r²SCAN predicts that Co2GeS4 in Fd-3m (at 300 K) has a frequency below which heat is carried in 100 nm grains (50%) of 90 cm-1 and a frequency below which heat is carried in 100 nm grains (90%) of 203 cm-1. r²SCAN predicts that Ca2Sn in Pnma (at 600 K) has a frequency below which heat is carried in 100 nm grains (50%) of 47 cm-1 and a frequency below which heat is carried in 100 nm grains (90%) of 120 cm-1.